First-principles data

Formula, Case, Theory, Remark, "Energy of reaction for passivation, with the atomic chemical potential fixed by O2 molecules and EF at the centre of the Si0.75Ge0.25 band gap (negative if energy is released) [eV]", "Passivation reaction energy (negative if exothermic) from H2O, releasing H2 (Fermi level at mid-gap of Si0.75Ge0.25) [eV]"
"regular Si–Si bond with a single additional O atom, near the SiO2/Si-strained Si0.75Ge0.25(001) interface", 1.6 Å from interface 1 on the Si0.75Ge0.25 side, DFT (r2SCAN), one site in one model; not checked against measurements, -4.46, -1.97